Formula, Space group, System, Method, Ionization potential [eV]
MgZnO2, P-4m2, "(100) surface, 4.9 Å film", HSE06, 6.44
strontium iodide (010), Pbca, 15.2 Å film, HSE06, 7.16
ordered Sc₀.₆Ga₀.₄N (010), Immm, 6.7 Å film, PBEsol, 4.17
Ca2Ti2SnO8, C2/m, "(110) surface, 15.8 Å film", r2SCAN, 6.39
BiAlTe3, P21/m, "(010) surface, 16.6 Å film", LDA, 5.35
K1 Na1 O2 Tl2 (010), Cm, 5.3 Å film, HSE06, 3.66
CsBiSTe, R3m, "(11-20) surface, 8.7 Å film", r2SCAN, 4.21
cadmium(II) bromide, R-3m, "two-dimensional structure, 4 layers", r2SCAN+D3(BJ), 7.57